DFT results

Calculations on CsRb3Cl4 (Pm-3m, #221) with DFT-LDA yield a formation energy referenced to the Fm-3m phases of RbCl and CsCl of 12.09 meV per atom.